According to r2SCAN+rVV10, 193Ir Mössbauer spectroscopy of AsIrTe4 in P2/m has an Ir quadrupole splitting of 0.89 mm/s, a Vzz(Ir) of 5.13 ×10²¹ V/m² and an EFG asymmetry parameter η at the Ir site of 0.91.
At the r2SCAN meta-GGA level, CCaK2O8Si2 in P6_322 (at 300 K) shows a percentage share of four-phonon interactions in the scattering of heat-conducting phonons of 18 and a percentage contribution of tunneling to thermal conductivity of 21.
According to HSE06 hybrid DFT, Se vacancy in In2GeSe in I-42d (remark: further charges may be stable) has a transition level ε(0/+2) measured from the VBM of 0.39 eV and a transition level ε(0/+2) measured down from the CBM of 0.09 eV.
According to r2SCAN meta-GGA, magnesium silicon diphosphide in Pna2_1 has an effective mass of the hole polaron of 0.68 m0.
At the r2SCAN meta-GGA level, Ag2AuIn2Pd2 in C2/m shows a Vzz(Au) of -16.3 ×10²¹ V/m², an EFG asymmetry parameter η at the Au site of 0.19, a magnitude of CQ(Au) of 215 MHz and an Au NQR frequency ν_NQR (highest line) of 108 MHz.
At the r2SCAN meta-GGA level, Hf2IrGe2 in C2/m shows a Vzz(Ir) of 12.6 ×10²¹ V/m², an EFG asymmetry parameter η at the Ir site of 0.95, a magnitude of CQ(Ir) of 249 MHz and an Ir NQR frequency ν_NQR (highest line) of 142 MHz.
According to HSE06 hybrid DFT, an antimony vacancy in half-Heusler RuSbTa has a transition level ε(−3/−2) measured down from the CBM of 0.19 eV.
According to HSE06 hybrid DFT, HfPu2Rb3Te6 in C2/m has a theoretical electronic band gap of 0.16 eV.
According to r2SCAN + spin-orbit coupling, electron carriers in BaCdGe in P6_3/mmc (remark: The undoped crystal's own electrons and holes change the coefficient by 10 μV/K or more up to 10²⁰ per cm³ at 300 K, up to 10²¹ at 600 K and up to 10²¹ at 900 K, and the second set's often at heavier doping and lower temperature too. Those values hang on the overlap, and on giving electrons and holes the same relaxation time. r2SCAN can close a real gap. HSE06 gives these bands no gap) has a Seebeck coefficient α for a doping density of 1e+18/cm³ at 900 K of -1 μV/K and a Seebeck coefficient α for a doping density of 1e+19/cm³ at 900 K of -3 μV/K.
At the r2SCAN meta-GGA level, Ge3La2Pt in Pmm2 shows a universal elastic anisotropy index of 0.15.
According to r2SCAN with HSE06 band edges, an yttrium-on-tin antisite defect in F7SnY in P2_1/c (in the growth that favours it most) (remark: further charges may be stable) has a ΔEf(q = 0) with the Fermi energy at the VBM of 1.56 eV.
At the r2SCAN+rVV10 level, ClCsHg2S2 in Pmmn shows a Vzz(Hg) of -70.6 ×10²¹ V/m² and an EFG asymmetry parameter η at the Hg site of 0.22.
At the r2SCAN meta-GGA level, Ga2IrLi2Nb2Os in P-4m2 shows a Vzz(Os) of 4.90 ×10²¹ V/m² and an EFG asymmetry parameter η at the Os site of 0.00.
At the r2SCAN meta-GGA level, Au4Ga2Na in P2_1/c shows an energy of the lowest plasmon mode of 10.11 eV.
At the r2SCAN+rVV10 level, platinous nitrate in P2_1/c (at 300 K) shows a frequency below which phonons contribute 90% of κL in 100 nm grains of 123 cm^-1.
According to r2SCAN+rVV10 with HSE06 band edges, cubic PbS(111)/monoclinic NdCuS2(001) (remark: 4f levels left out; this method missed its lab check) has a band offset CBM(PbS) − CBM(NdCuS2) of -0.61 eV.